Computed values

When the band of the Si-O stretch of OH bonded to Si (the 3rd highest in wavenumber of 3 such; 2 modes per cell) at the reacting site after the step O-SiHCl2* + H2O → O-SiHCl(OH)* + HCl (earlier: SiHCl3 binds at O-H and loses Cl as HCl) on amorphous SiO2 with 4.1 OH per nm² (1.5 nm² cell) is calculated with r2SCAN+rVV10 (remark: not checked against measurements; one small patch, and a learned potential made the glass; the product may have lower forms), the IR intensity per cell with the field normal to the surface is 16 km/mol.